Simulation summary

[DFT-r2SCAN] trigonal Mg3Y3PtSi2 (P31m, trigonal), As dopant on a Si site (As_Si), 1 out of 12: ΔE_sub = -1.44 eV